Simulation summary

orthorhombic TaWO<sub>4</sub> [Cmmm], (010) surface plane, 7.1 Å slab
functional: PBE
surface energy per unit area: 1.13 J/m2

orthorhombic Hf<sub>2</sub>TiC<sub>3</sub> [Immm], (010) surface plane, 9.0 Å slab
functional: SevenNet-l3i5 (machine-learned potential)
surface energy per unit area: 1.89 J/m2

chalcopyrite ZnSiAs2 [I-42d], (110) surface, 5.9 Å film
functional: PBE
remark: doubtful: it includes the strain energy of another functional's geometry
surface energy per unit area: 0.66 J/m2

trigonal FeCoNi [P3m1], (11-20) surface plane, 3.8 Å slab
functional: PBE
surface energy per unit area: 2.27 J/m2